{"formula": "orthorhombic NiPdSn8", "sg": "#21", "xc": "WC", "remark": "doubtful: the k-mesh, or the interpolation on it, may be too coarse", "near-Fermi-level density of states (DOS, window half-width ≈ 0.2 eV) [states/eV per atom]": 0.342}
{"formula": "orthorhombic PtPdSi2", "sg": "#26", "case": "(001)-plane biaxial strain: +2%", "xc": "DFT (PBE)", "near-Fermi-level density of states (DOS, window half-width ≈ 0.2 eV) [states/eV per atom]": 0.257}